Relaxed structures from a DFT study of Mn on Al's site in Al8SbAs7 (F-43m)

They can include metastable forms and reference structures, such as a clean host or a free molecule. Learned potentials proposed many of the starting structures, and made any amorphous part.

A periodic cell (Al31As28MnSb4, charge +4), relaxed in r2SCAN:
64
Lattice="0 11.485 0 -11.485 0 0 0 0 11.485" pbc="T T T"
As -2.874 2.845 0.029
As -0.006 5.747 0
As -8.641 8.613 0.03
As -5.739 11.48 0
As -8.727 2.76 0.083
Sb -11.338 0.148 0.153
Al -4.33 1.416 1.435
Al -1.435 4.324 1.395
Al -10.07 7.157 1.435
Al -7.162 10.05 1.395
Al -4.204 7.281 1.505
Al -1.497 9.99 1.53
Mn -9.941 1.546 1.57
Al -7.25 4.236 1.573
As -8.689 0.042 2.801
As -11.444 2.798 2.802
As -2.885 0.008 2.867
As -5.718 2.866 2.876
As -2.875 5.709 2.866
As -8.62 5.768 2.876
As -11.479 8.602 2.867
As -5.776 8.611 2.866
Al -7.252 1.543 4.229
Al -9.943 4.234 4.23
Al -1.51 7.256 4.248
Al -4.23 9.976 4.248
Al -1.45 1.395 4.33
Al -4.322 4.319 4.326
Al -7.168 7.164 4.326
Al -10.091 10.037 4.329
As -2.867 2.877 5.726
As -5.743 5.743 5.746
Sb -0.01 5.698 5.713
As -8.609 8.619 5.726
Sb -5.788 11.477 5.713
As -0.009 11.477 5.747
As -8.625 2.861 5.755
As -2.883 8.603 5.756
Al -7.173 4.314 7.148
Al -10.062 1.424 7.155
Al -4.231 1.495 7.218
Al -1.506 4.249 7.241
Al -4.321 7.165 7.169
Al -9.992 7.255 7.218
Al -7.238 9.981 7.241
Al -1.439 10.047 7.162
As -8.626 0.018 8.601
As -11.468 2.86 8.6
As -5.78 2.867 8.624
As -8.62 5.706 8.624
As -2.864 5.763 8.604
As -5.724 8.622 8.604
As -0.016 8.623 8.622
As -2.863 11.47 8.622
Al -4.202 4.238 9.939
Al -7.248 7.283 9.939
Al -7.157 1.376 10.041
Al -1.502 1.529 9.951
Al -10.11 4.329 10.04
Al -1.428 7.17 10.046
Al -9.958 9.984 9.951
Al -4.316 10.057 10.046
Sb -5.792 5.693 11.482
As -2.85 8.636 11.452

A periodic cell (Al31As28MnSb4, charge +4, atomic moments summing to 3.6 μB), relaxed in r2SCAN with forces of up to 0.24 eV/Å left:
64
Lattice="0 11.485 0 -11.485 0 0 0 0 11.485" pbc="T T T"
As -2.888 2.862 0.015
As -8.624 8.599 0.014
Sb -11.38 0.108 0.079
Al -4.334 1.421 1.42
Al -1.458 4.337 1.386
Al -10.065 7.152 1.419
Al -7.148 10.028 1.386
Al -7.282 4.205 1.54
Al -4.214 7.273 1.479
Al -1.484 10.002 1.529
Mn -9.909 1.576 1.63
As -2.877 0.024 2.861
As -5.727 2.866 2.865
As -0.051 2.88 2.863
As -2.892 5.714 2.875
As -8.621 5.759 2.865
As -11.462 8.609 2.861
As -5.772 8.593 2.876
As -8.605 11.434 2.863
Al -7.248 1.531 4.211
Al -9.955 4.238 4.211
Al -1.516 7.281 4.203
Al -4.205 9.97 4.203
Al -1.459 1.407 4.34
Al -4.34 4.306 4.323
Al -7.18 7.145 4.324
Al -10.079 10.028 4.34
As -0.002 -0.001 5.733
As -2.886 2.876 5.726
As -5.745 5.741 5.744
Sb -0.019 5.726 5.746
As -8.61 8.601 5.726
Sb -5.762 11.467 5.747
As -8.623 2.863 5.764
As -2.875 8.611 5.774
Al -10.068 1.418 7.162
Al -1.524 4.237 7.244
Al -7.169 4.317 7.154
Al -4.328 7.157 7.172
Al -7.249 9.962 7.246
Al -1.418 10.068 7.164
Al -4.21 1.505 7.251
Al -9.981 7.277 7.251
As -8.617 0.008 8.591
As -11.479 2.87 8.59
As -5.782 2.864 8.617
As -8.623 5.705 8.617
As -2.873 5.763 8.613
As -5.722 8.612 8.612
As -0.025 8.635 8.637
As -2.851 11.461 8.637
Al -7.165 1.372 10.039
Al -1.496 1.544 9.969
Al -4.211 4.232 9.953
Al -10.114 4.321 10.039
Al -7.254 7.275 9.953
Al -9.942 9.992 9.97
Al -1.432 7.174 10.056
Al -4.313 10.054 10.056
As -8.663 2.823 11.459
Sb -5.795 5.692 11.474
As -0.014 5.747 11.479
As -2.844 8.642 11.471
As -5.739 11.472 11.479

A periodic cell (Al31As28MnSb4, charge +2, atomic moments summing to 2.6 μB), relaxed in r2SCAN:
64
Lattice="0 11.485 0 -11.485 0 0 0 0 11.485" pbc="T T T"
As -2.88 2.858 0.011
As -8.628 8.606 0.011
Sb -11.41 0.076 0.061
Al -4.327 1.419 1.427
Al -1.44 4.312 1.404
Al -10.067 7.16 1.426
Al -7.175 10.046 1.404
Al -7.277 4.209 1.505
Al -4.229 7.257 1.487
Al -1.478 10.009 1.521
Mn -9.9 1.586 1.581
As -2.884 0.006 2.868
As -5.748 2.859 2.859
As -0.067 2.863 2.9
As -8.628 5.738 2.859
As -2.893 5.711 2.861
As -11.48 8.603 2.868
As -5.776 8.593 2.861
As -8.623 11.418 2.9
Al -7.259 1.514 4.231
Al -9.972 4.227 4.231
Al -1.514 7.244 4.223
Al -4.242 9.972 4.223
Al -1.464 1.411 4.339
Al -4.337 4.295 4.312
Al -7.191 7.149 4.312
Al -10.075 10.022 4.339
As -2.886 2.872 5.737
As -5.746 5.74 5.734
Sb -0.018 5.737 5.738
As -8.614 8.6 5.736
As -2.88 8.606 5.746
Sb -5.749 11.468 5.738
As -0.008 11.478 5.744
As -8.617 2.869 5.762
Al -10.063 1.423 7.167
Al -4.231 1.507 7.246
Al -1.514 4.245 7.239
Al -7.167 4.319 7.168
Al -4.322 7.165 7.167
Al -9.979 7.255 7.246
Al -7.241 9.972 7.239
Al -1.435 10.052 7.166
As -8.604 0.013 8.594
As -11.473 2.882 8.594
As -5.744 2.875 8.603
As -8.612 5.743 8.603
As -2.872 5.762 8.613
As -5.725 8.614 8.613
As -0.016 8.633 8.633
As -2.853 11.47 8.633
Al -7.157 1.424 10.028
Al -1.479 1.538 9.982
Al -4.223 4.246 9.98
Al -10.062 4.329 10.027
Al -7.24 7.263 9.98
Al -9.948 10.007 9.982
Al -1.43 7.172 10.063
Al -4.314 10.056 10.063
As -8.625 2.862 11.4
As -5.751 0 11.478
Sb -5.782 5.703 11.476
As -0.001 5.735 11.477
As -2.853 8.633 11.479

A periodic cell (Al31As28MnSb4, charge +2, atomic moments summing to 3.7 μB), relaxed in r2SCAN with forces of up to 0.14 eV/Å left:
64
Lattice="0 11.485 0 -11.485 0 0 0 0 11.485" pbc="T T T"
As -2.891 2.867 0.011
As -8.619 8.595 0.011
Sb -11.43 0.056 0.06
Al -4.331 1.418 1.429
Al -1.443 4.312 1.404
Al -10.069 7.156 1.429
Al -7.174 10.044 1.404
Al -7.254 4.232 1.46
Al -4.222 7.263 1.48
Al -1.481 10.004 1.526
Mn -9.905 1.582 1.572
As -2.888 0.007 2.877
As -0.069 2.836 2.894
As -5.753 2.867 2.851
As -8.619 5.734 2.852
As -2.888 5.718 2.872
As -11.479 8.598 2.877
As -5.768 8.598 2.872
As -8.651 11.418 2.894
Al -7.257 1.51 4.221
Al -9.976 4.23 4.221
Al -1.515 7.246 4.226
Al -4.24 9.972 4.226
Al -4.34 4.299 4.307
Al -7.187 7.146 4.308
Al -1.471 1.406 4.353
Al -10.08 10.015 4.353
As -2.894 2.875 5.737
As -5.745 5.741 5.735
Sb -0.018 5.736 5.744
As -8.611 8.592 5.737
Sb -5.751 11.467 5.744
As -8.622 2.865 5.757
As -2.877 8.609 5.762
As -0.014 11.471 5.753
Al -10.067 1.419 7.167
Al -4.234 1.505 7.245
Al -1.516 4.244 7.236
Al -7.169 4.317 7.157
Al -4.322 7.164 7.17
Al -9.981 7.252 7.245
Al -7.242 9.969 7.237
Al -1.434 10.053 7.183
As -8.601 0.014 8.593
As -11.472 2.885 8.594
As -5.752 2.877 8.601
As -8.609 5.734 8.601
As -2.867 5.765 8.612
As -5.721 8.619 8.613
As -0.013 8.629 8.64
As -2.857 11.473 8.64
Al -7.161 1.435 10.03
Al -1.482 1.547 9.98
Al -10.051 4.325 10.03
Al -4.231 4.251 9.961
Al -7.235 7.255 9.961
Al -9.939 10.004 9.979
Al -1.429 7.171 10.067
Al -4.315 10.058 10.067
As -8.626 2.86 11.416
As -5.755 0.001 11.478
Sb -5.743 5.744 11.475
As 0 5.731 11.478
As -2.845 8.641 11.477

A periodic cell (Al31As28MnSb4, atomic moments summing to 3.8 μB), relaxed in r2SCAN with forces of up to 0.10 eV/Å left:
64
Lattice="0 11.485 0 -11.485 0 0 0 0 11.485" pbc="T T T"
Sb -11.44 0.047 0.045
As -2.895 2.885 0.003
As -8.601 8.591 0.003
Al -4.324 1.422 1.425
Al -7.251 4.235 1.449
Al -1.468 4.336 1.432
Al -10.064 7.162 1.425
Al -7.151 10.018 1.432
Al -4.242 7.244 1.486
Al -1.482 10.004 1.519
Mn -9.918 1.568 1.612
As -2.888 0.004 2.878
As -5.758 2.863 2.852
As -0.101 2.873 2.865
As -8.623 5.728 2.852
As -2.896 5.748 2.876
As -11.482 8.598 2.878
As -5.738 8.59 2.876
As -8.613 11.386 2.866
Al -7.251 1.469 4.225
Al -10.017 4.235 4.225
Al -1.466 1.435 4.329
Al -4.336 4.303 4.301
Al -7.184 7.151 4.301
Al -1.51 7.235 4.251
Al -10.052 10.02 4.328
Al -4.251 9.976 4.251
As -8.63 2.856 5.719
As -2.896 2.877 5.744
As -5.75 5.737 5.739
Sb -0.011 5.748 5.743
As -8.609 8.59 5.744
Sb -5.739 11.475 5.743
As -0.007 11.479 5.731
As -2.868 8.617 5.76
Al -10.064 1.423 7.161
Al -4.248 1.499 7.246
Al -7.187 4.299 7.152
Al -1.507 4.253 7.229
Al -9.987 7.239 7.246
Al -4.316 7.171 7.17
Al -7.233 9.979 7.23
Al -1.426 10.06 7.181
As -8.602 0.009 8.594
As -2.849 0.003 8.636
As -11.477 2.884 8.594
As -5.751 2.875 8.596
As -8.611 5.735 8.596
As -2.871 5.759 8.611
As -11.484 8.637 8.636
As -5.728 8.615 8.612
Al -7.168 1.441 10.04
Al -1.475 1.543 10.012
Al -10.045 4.318 10.039
Al -4.26 4.256 9.974
Al -7.23 7.226 9.974
Al -9.944 10.011 10.012
Al -1.43 7.179 10.057
Al -4.307 10.056 10.057
As -8.627 2.859 11.421
As -0.009 5.737 11.478
Sb -5.735 5.75 11.476
As -2.852 8.634 11.48
As -5.749 11.477 11.478

A periodic cell (Al31As28MnSb4, charge -2, atomic moments summing to 3.1 μB), relaxed in r2SCAN:
64
Lattice="0 11.485 0 -11.485 0 0 0 0 11.485" pbc="T T T"
As -2.885 2.888 0.003
Sb -5.764 5.721 0.016
As -8.599 8.601 0.002
Sb -11.386 0.101 0.111
Al -4.317 1.429 1.429
Al -1.468 4.321 1.444
Al -10.057 7.169 1.429
Al -7.165 10.018 1.443
Al -7.305 4.181 1.482
Al -4.246 7.241 1.485
Al -1.471 10.015 1.501
Mn -9.889 1.596 1.623
As -0.088 2.866 2.836
As -8.62 11.398 2.836
As -2.888 0.002 2.872
As -5.752 2.855 2.862
As -8.631 5.734 2.863
As -2.891 5.751 2.877
As -5.736 8.595 2.878
As 0 8.598 2.872
Al -7.294 1.469 4.202
Al -10.017 4.192 4.202
Al -1.464 1.456 4.3
Al -4.329 4.29 4.297
Al -7.196 7.157 4.297
Al -1.506 7.235 4.253
Al -10.03 10.022 4.3
Al -4.251 9.98 4.253
Sb -5.747 0.006 5.741
As 0 0.001 5.714
As -8.623 2.863 5.732
As -2.887 2.882 5.741
Sb -11.48 5.739 5.741
As -5.753 5.732 5.736
As -8.604 8.598 5.741
As -2.869 8.617 5.757
Al -10.058 1.428 7.166
Al -4.233 1.499 7.245
Al -1.51 4.247 7.238
Al -7.198 4.288 7.166
Al -4.315 7.171 7.171
Al -9.987 7.253 7.245
Al -7.24 9.977 7.238
Al -1.428 10.058 7.167
As -8.612 0.001 8.601
As -2.838 0.003 8.627
As -5.741 2.873 8.595
As 0 2.875 8.601
As -8.613 5.746 8.595
As -2.874 5.761 8.615
As -11.483 8.648 8.627
As -5.725 8.612 8.615
Al -7.181 1.444 10.032
Al -1.465 1.508 10.039
Al -4.258 4.248 9.981
Al -10.042 4.305 10.032
Al -7.238 7.228 9.982
Al -1.432 7.19 10.048
Al -9.978 10.021 10.039
Al -4.296 10.054 10.048
As -8.637 2.849 11.401
As -0.008 5.74 11.473
As -2.852 8.634 11.477
As -5.746 11.478 11.473

A periodic cell (Al31As28MnSb4, charge -2, atomic moments summing to 4.1 μB), relaxed in r2SCAN with forces of up to 0.22 eV/Å left:
64
Lattice="0 11.485 0 -11.485 0 0 0 0 11.485" pbc="T T T"
Sb -11.438 0.048 0.044
Sb -5.74 5.746 0.002
Al -4.315 1.43 1.431
Al -10.056 7.171 1.43
Al -7.27 4.216 1.468
Al -1.46 4.307 1.452
Al -4.242 7.244 1.494
Al -7.179 10.026 1.452
Al -1.478 10.008 1.469
Mn -9.892 1.594 1.613
As -2.876 0.003 2.864
As -5.751 2.86 2.861
As -0.079 2.917 2.908
As -8.627 5.735 2.861
As -2.888 5.746 2.873
As -11.483 8.61 2.864
As -5.74 8.598 2.873
As -8.569 11.407 2.908
Al -7.252 1.464 4.236
Al -10.021 4.234 4.235
Al -1.503 7.241 4.241
Al -4.246 9.984 4.24
Al -1.456 1.454 4.303
Al -4.324 4.292 4.293
Al -7.194 7.162 4.293
Al -10.032 10.03 4.303
As -8.622 2.864 5.729
As -2.891 2.874 5.737
As -5.754 5.732 5.735
As -8.613 8.594 5.737
As -2.874 8.614 5.745
As -0.007 11.479 5.726
Sb -0.005 5.758 5.756
Sb -5.727 11.481 5.758
Al -10.056 1.431 7.171
Al -1.511 4.241 7.237
Al -7.199 4.288 7.172
Al -4.313 7.172 7.172
Al -7.246 9.975 7.237
Al -1.44 10.046 7.178
Al -4.233 1.502 7.256
Al -9.984 7.253 7.256
As -8.616 0 8.602
As -5.744 2.873 8.597
As -0.002 2.87 8.602
As -8.613 5.742 8.597
As -2.879 5.753 8.61
As -5.733 8.607 8.609
As -0.008 8.627 8.62
As -2.859 11.478 8.619
Al -7.184 1.448 10.03
Al -1.475 1.477 10.01
Al -4.253 4.24 9.98
Al -10.038 4.302 10.03
Al -7.245 7.234 9.98
Al -1.443 7.18 10.044
Al -10.008 10.011 10.01
Al -4.306 10.043 10.044
As -8.596 2.89 11.404
As -2.878 2.871 11.479
As -0.01 5.734 11.474
As -8.614 8.608 11.479
As -2.87 8.616 11.472
As -5.752 11.476 11.474

A periodic cell (Al31As28MnSb4, charge -4), relaxed in r2SCAN with forces of up to 0.15 eV/Å left:
64
Lattice="0 11.485 0 -11.485 0 0 0 0 11.485" pbc="T T T"
Sb -11.226 0.258 0.211
Sb -5.95 5.535 0.245
Al -4.289 1.44 1.444
Al -10.047 7.198 1.443
Al -4.294 7.192 1.429
Al -1.394 10.091 1.412
Mn -9.664 1.824 1.548
Al -1.378 4.256 1.481
Al -7.231 10.111 1.482
Al -7.852 3.634 1.868
As -8.701 0.112 2.832
As -11.381 2.783 2.831
As -2.834 0.005 2.858
As -5.697 2.834 2.909
As -8.65 5.792 2.907
As -2.848 5.763 2.858
As -5.724 8.638 2.857
As -11.48 8.653 2.858
Al -7.278 1.484 4.215
Al -9.993 4.198 4.203
Al -1.471 7.253 4.24
Al -4.23 10.011 4.239
Al -1.393 1.487 4.272
Al -4.297 4.311 4.283
Al -7.175 7.19 4.283
Al -9.998 10.095 4.271
As -11.48 0.006 5.732
As -2.861 2.899 5.719
As -5.732 5.755 5.728
As -8.588 8.625 5.719
Sb -5.719 0.014 5.764
As -8.584 2.899 5.765
Sb -11.468 5.758 5.757
As -2.86 8.623 5.752
Al -10.039 1.447 7.162
Al -4.193 1.515 7.242
Al -7.168 4.318 7.192
Al -1.531 4.279 7.236
Al -4.306 7.179 7.189
Al -9.973 7.289 7.238
Al -7.207 9.953 7.238
Al -1.417 10.068 7.186
As -2.83 0.009 8.65
As -5.693 2.892 8.593
As -0.034 2.879 8.567
As -8.594 5.793 8.593
As -11.477 8.654 8.648
As -8.607 11.451 8.567
As -2.907 5.751 8.66
As -5.735 8.578 8.661
Al -7.17 1.424 9.955
Al -10.062 4.317 9.955
Al -1.395 1.454 10.066
Al -4.327 4.297 10.1
Al -7.189 7.158 10.101
Al -1.43 7.179 10.065
Al -10.032 10.09 10.066
Al -4.308 10.056 10.065
As -8.593 2.893 11.17
As -5.752 0.022 11.471
As -2.848 2.876 11.481
As -11.465 5.734 11.472
As -8.609 8.639 11.482
As -2.85 8.636 11.478

A periodic cell (Al31As28MnSb4, charge -4, atomic moments summing to 4.1 μB), relaxed in r2SCAN with forces of up to 0.26 eV/Å left:
64
Lattice="0 11.485 0 -11.485 0 0 0 0 11.485" pbc="T T T"
Sb -11.441 0.045 0.041
As -2.871 2.878 0
Sb -5.743 5.744 0.005
As -8.607 8.616 0
Al -4.309 1.437 1.43
Al -10.049 7.178 1.43
Al -7.284 4.202 1.474
Al -1.462 4.299 1.454
Al -4.236 7.25 1.496
Al -7.187 10.025 1.455
Al -1.489 9.998 1.471
Mn -9.881 1.605 1.592
As -2.878 0.008 2.864
As -5.747 2.858 2.862
As -0.071 2.912 2.899
As -8.627 5.74 2.862
As -2.885 5.744 2.873
As -11.478 8.608 2.864
As -5.742 8.601 2.873
As -8.574 11.415 2.899
Al -7.26 1.467 4.239
Al -10.019 4.226 4.239
Al -1.51 7.244 4.241
Al -4.242 9.976 4.24
Al -1.462 1.459 4.304
Al -4.322 4.282 4.297
Al -7.204 7.164 4.297
Al -10.027 10.024 4.303
As -8.619 2.867 5.733
As -2.89 2.877 5.731
As -5.753 5.733 5.737
As -8.61 8.597 5.731
As -2.871 8.616 5.744
As -0.004 11.482 5.729
Sb -0.003 5.756 5.763
Sb -5.73 11.483 5.763
Al -10.051 1.436 7.174
Al -1.526 4.227 7.244
Al -7.209 4.277 7.175
Al -4.31 7.176 7.169
Al -7.259 9.96 7.244
Al -1.452 10.034 7.174
Al -4.222 1.511 7.258
Al -9.975 7.264 7.258
As -8.616 0.004 8.604
As -11.482 2.87 8.604
As -5.74 2.876 8.594
As -8.61 5.746 8.594
As -2.881 5.76 8.608
As -5.726 8.605 8.608
As -0.011 8.627 8.612
As -2.859 11.475 8.612
Al -7.19 1.452 10.03
Al -1.49 1.479 10.008
Al -4.244 4.231 9.98
Al -10.034 4.296 10.031
Al -7.255 7.243 9.98
Al -1.454 7.185 10.047
Al -10.007 9.996 10.008
Al -4.301 10.033 10.046
As -8.589 2.897 11.392
As -0.005 5.74 11.474
As -2.868 8.619 11.472
As -5.746 11.481 11.473

A periodic cell (Al31As28MnSb4, charge -3, atomic moments summing to 2.6 μB), relaxed in r2SCAN with forces of up to 0.14 eV/Å left:
64
Lattice="0 11.485 0 -11.485 0 0 0 0 11.485" pbc="T T T"
As -2.879 2.89 0.001
Sb -5.783 5.704 0.032
As -8.596 8.608 0.001
As -2.851 8.635 0.004
Sb -11.349 0.138 0.133
Al -4.309 1.426 1.422
Al -10.06 7.177 1.422
Al -7.336 4.15 1.494
Al -1.451 4.308 1.454
Al -4.253 7.233 1.477
Al -7.178 10.035 1.454
Al -1.449 10.037 1.479
Mn -9.816 1.67 1.601
As -0.074 2.836 2.841
As -8.651 11.412 2.84
As -5.744 2.853 2.859
As -8.634 5.742 2.859
As -2.893 5.745 2.874
As -5.741 8.593 2.874
As -0.005 8.605 2.87
As -2.881 11.481 2.87
Al -7.307 1.471 4.185
Al -10.016 4.18 4.185
Al -1.455 1.448 4.31
Al -4.332 4.287 4.311
Al -7.199 7.154 4.311
Al -1.504 7.229 4.255
Al -10.038 10.031 4.31
Al -4.258 9.982 4.255
Sb -5.753 0.019 5.736
As -8.623 2.863 5.728
As -2.888 2.881 5.742
Sb -11.468 5.734 5.737
As -5.756 5.73 5.742
As -8.605 8.598 5.742
As -0.004 11.482 5.724
As -2.872 8.614 5.752
Al -10.058 1.428 7.16
Al -4.232 1.497 7.244
Al -7.203 4.283 7.165
Al -1.511 4.251 7.227
Al -4.317 7.169 7.167
Al -9.989 7.254 7.244
Al -7.235 9.975 7.227
Al -1.436 10.05 7.168
As -5.74 2.87 8.593
As -0.007 2.872 8.596
As -8.616 5.747 8.593
As -2.875 5.759 8.614
As -5.727 8.611 8.614
As -0.003 8.646 8.63
As -8.614 11.479 8.596
As -2.84 11.484 8.63
Al -7.18 1.433 10.029
Al -4.263 4.248 9.991
Al -10.053 4.306 10.029
Al -7.238 7.224 9.991
Al -1.457 1.494 10.05
Al -1.439 7.187 10.065
Al -9.992 10.03 10.05
Al -4.299 10.047 10.065
As -8.626 2.86 11.354
As -0.007 5.738 11.475
As -5.748 11.479 11.474

A periodic cell (Al31As28MnSb4, charge -3, atomic moments summing to 4.3 μB), relaxed in r2SCAN with forces of up to 0.19 eV/Å left:
64
Lattice="0 11.485 0 -11.485 0 0 0 0 11.485" pbc="T T T"
Sb -11.452 0.035 0.033
As -2.873 2.874 0
As -8.611 8.614 0
Al -4.308 1.438 1.439
Al -10.048 7.178 1.439
Al -7.275 4.212 1.476
Al -1.462 4.303 1.461
Al -4.237 7.249 1.502
Al -7.184 10.025 1.461
Al -1.491 9.995 1.481
Mn -9.9 1.586 1.599
As -2.876 0.009 2.866
As -5.749 2.86 2.862
As -0.073 2.915 2.905
As -8.627 5.738 2.862
As -2.886 5.745 2.872
As -11.477 8.61 2.867
As -5.741 8.6 2.872
As -8.572 11.413 2.905
Al -7.257 1.471 4.233
Al -10.016 4.23 4.233
Al -1.51 7.247 4.233
Al -4.239 9.976 4.233
Al -1.461 1.459 4.299
Al -4.319 4.284 4.287
Al -7.202 7.167 4.287
Al -10.026 10.025 4.299
As -8.621 2.865 5.731
As -2.893 2.874 5.729
As -5.752 5.735 5.735
As -8.613 8.593 5.73
As -2.872 8.615 5.744
As -0.006 11.479 5.73
Sb -0.006 5.755 5.76
Sb -5.73 11.48 5.76
Al -10.049 1.438 7.181
Al -1.524 4.228 7.249
Al -7.206 4.28 7.18
Al -4.305 7.181 7.183
Al -7.258 9.962 7.249
Al -1.451 10.036 7.188
Al -4.224 1.513 7.264
Al -9.974 7.262 7.264
As -8.616 0.005 8.604
As -11.481 2.87 8.604
As -5.743 2.876 8.594
As -8.61 5.743 8.593
As -2.88 5.758 8.612
As -5.729 8.606 8.611
As -0.008 8.626 8.615
As -2.86 11.479 8.615
Al -7.19 1.457 10.023
Al -1.487 1.487 9.999
Al -4.242 4.229 9.973
Al -10.029 4.296 10.023
Al -7.257 7.244 9.973
Al -1.452 7.188 10.037
Al -10 9.999 9.999
Al -4.298 10.034 10.037
As -8.595 2.891 11.403
Sb -5.741 5.745 11.482
As -0.006 5.738 11.472
As -2.872 8.614 11.471
As -5.748 11.48 11.472

A periodic cell (Al31As28MnSb4, charge -1, atomic moments summing to 4.3 μB), relaxed in r2SCAN with forces of up to 0.21 eV/Å left:
64
Lattice="0 11.485 0 -11.485 0 0 0 0 11.485" pbc="T T T"
Sb -11.439 0.048 0.034
Al -4.321 1.423 1.423
Al -7.245 4.242 1.448
Al -1.451 4.312 1.445
Al -10.063 7.165 1.423
Al -7.174 10.034 1.446
Al -4.242 7.242 1.489
Al -1.469 10.017 1.46
Mn -9.913 1.574 1.605
As -2.874 0.002 2.863
As -5.759 2.861 2.858
As -0.077 2.913 2.911
As -8.625 5.729 2.858
As -2.888 5.745 2.873
As -5.74 8.597 2.873
As 0 8.613 2.863
As -8.574 11.409 2.91
Al -7.235 1.452 4.25
Al -10.034 4.252 4.249
Al -1.497 7.237 4.243
Al -4.249 9.99 4.243
Al -1.45 1.448 4.312
Al -4.331 4.299 4.299
Al -7.186 7.156 4.299
Al -10.038 10.035 4.312
As -8.627 2.86 5.725
As -2.893 2.874 5.742
As -5.752 5.734 5.736
As -8.612 8.593 5.743
As -2.873 8.614 5.746
As -0.006 11.479 5.727
Sb -0.01 5.762 5.758
Sb -5.723 11.477 5.759
Al -10.063 1.423 7.166
Al -4.244 1.495 7.247
Al -1.503 4.249 7.229
Al -7.189 4.297 7.158
Al -9.991 7.241 7.247
Al -4.318 7.169 7.166
Al -7.238 9.984 7.229
Al -1.431 10.055 7.172
As -5.749 2.871 8.6
As -0.005 2.871 8.603
As -8.615 5.736 8.6
As -2.877 5.751 8.609
As -5.737 8.609 8.609
As -0.007 8.621 8.618
As -8.616 11.482 8.603
As -2.865 11.479 8.617
Al -7.181 1.443 10.042
Al -1.474 1.473 10.011
Al -4.257 4.246 9.984
Al -10.043 4.304 10.042
Al -7.24 7.229 9.985
Al -10.013 10.013 10.012
Al -1.434 7.175 10.052
Al -4.312 10.051 10.051
As -8.594 2.891 11.421
As -2.88 2.869 11.48
As -0.011 5.731 11.476
Sb -5.73 5.756 11.476
As -8.617 8.607 11.48
As -2.867 8.619 11.475
As -5.755 11.474 11.476

A periodic cell (Al31As28MnSb4, charge +1, atomic moments summing to 3.2 μB), relaxed in r2SCAN with forces of up to 0.13 eV/Å left:
64
Lattice="0 11.485 0 -11.485 0 0 0 0 11.485" pbc="T T T"
As -2.89 2.869 0.005
As -8.617 8.596 0.005
Sb -11.43 0.057 0.057
Al -4.326 1.419 1.431
Al -1.451 4.315 1.407
Al -10.067 7.16 1.431
Al -7.171 10.036 1.407
Al -7.245 4.241 1.454
Al -4.241 7.245 1.475
Al -1.483 10.004 1.525
Mn -9.908 1.577 1.572
As -2.889 0.003 2.877
As -0.063 2.838 2.893
As -5.754 2.869 2.851
As -8.618 5.732 2.852
As -2.886 5.731 2.871
As -11.483 8.598 2.877
As -5.756 8.601 2.871
As -8.647 11.423 2.893
Al -7.25 1.508 4.234
Al -9.978 4.235 4.234
Al -1.513 7.231 4.238
Al -4.255 9.973 4.238
Al -1.474 1.406 4.349
Al -4.332 4.303 4.303
Al -7.184 7.154 4.302
Al -10.08 10.012 4.349
As -2.893 2.875 5.739
As -5.745 5.742 5.734
Sb -0.018 5.742 5.742
As -8.611 8.594 5.739
Sb -5.744 11.468 5.742
As -8.619 2.867 5.754
As -2.878 8.608 5.754
As -0.016 11.47 5.753
Al -10.066 1.42 7.166
Al -4.251 1.505 7.242
Al -1.513 4.248 7.232
Al -7.17 4.316 7.165
Al -9.981 7.235 7.241
Al -4.319 7.168 7.171
Al -7.238 9.974 7.232
Al -1.44 10.046 7.182
As -8.6 0.014 8.593
As -11.472 2.886 8.593
As -5.744 2.879 8.6
As -8.607 5.742 8.6
As -2.868 5.76 8.613
As -5.727 8.618 8.613
As -0.01 8.627 8.634
As -2.859 11.476 8.634
Al -7.159 1.439 10.028
Al -1.484 1.546 9.982
Al -10.048 4.327 10.029
Al -4.251 4.256 9.972
Al -7.229 7.234 9.973
Al -9.941 10.003 9.982
Al -1.433 7.174 10.064
Al -4.312 10.053 10.064
As -8.624 2.861 11.421
As -5.752 0.001 11.479
As -0.001 5.734 11.479
Sb -5.735 5.751 11.473
As -2.848 8.639 11.482

A periodic cell (Al31As28MnSb4, charge +4), relaxed in r2SCAN with forces of up to 0.12 eV/Å left:
64
Lattice="0 11.485 0 -11.485 0 0 0 0 11.485" pbc="T T T"
Sb -0.003 11.482 0.001
Al -4.311 1.439 1.413
Al -1.404 4.312 1.412
Al -10.046 7.173 1.412
Al -7.172 10.081 1.412
Al -9.978 1.505 1.501
Al -7.255 4.229 1.496
Al -4.217 7.267 1.48
Al -1.493 9.99 1.479
As -2.882 5.718 2.846
As -5.766 8.601 2.845
As -2.856 0.001 2.869
As -5.722 2.889 2.877
As -0.017 2.866 2.869
As -8.596 5.762 2.877
As -11.483 8.627 2.87
As -8.618 11.467 2.87
Al -7.239 1.515 4.198
Al -9.969 4.244 4.197
Al -1.501 7.244 4.185
Al -4.24 9.984 4.184
Al -1.42 1.427 4.316
Al -4.289 4.32 4.323
Al -7.164 7.195 4.322
Al -10.057 10.064 4.317
As -2.874 2.869 5.729
As -8.615 8.61 5.729
As -0.013 11.471 5.743
As -8.606 2.879 5.753
Sb -0.007 5.746 5.75
As -5.663 5.821 5.831
Sb -5.738 11.476 5.751
As -2.99 8.495 5.905
Al -10.056 1.428 7.172
Al -4.211 1.519 7.248
Al -1.506 4.236 7.226
Al -7.162 4.322 7.193
Mn -4.325 7.159 7.192
Al -9.965 7.272 7.248
Al -7.248 9.977 7.226
Al -1.41 10.073 7.218
As -2.941 5.829 8.528
As -5.654 8.542 8.528
As -8.599 0.005 8.606
As -11.478 2.885 8.606
As -5.77 2.852 8.617
As -8.632 5.714 8.617
As -0.001 8.613 8.622
As -2.871 11.482 8.621
Al -1.473 1.514 9.975
Al -4.233 4.243 9.958
Al -7.24 7.251 9.957
Al -9.969 10.011 9.976
Al -7.181 1.422 10.071
Al -10.062 4.303 10.071
Al -1.427 7.192 10.05
Al -4.292 10.057 10.051
As -8.622 2.862 11.475
As -2.857 2.879 11.478
Sb -5.763 5.721 11.483
As -0.006 5.747 11.47
As -8.604 8.626 11.478
As -2.872 8.612 11.46
As -5.737 11.478 11.471
